Task: estimate the SCAN+rVV10 result for chromium silicide (CrSi) (P4/nmm, #129).
Answer: calculated band gap 0.00 eV
When CrSi (P213) is measured, the band gap is 0 eV (metallic, no gap).

Task: estimate the optPBE-vdW result for Al3 Ga1 In2 N7 Y1 (Cm, #8).
Answer: electron effective mass 0.23 m_e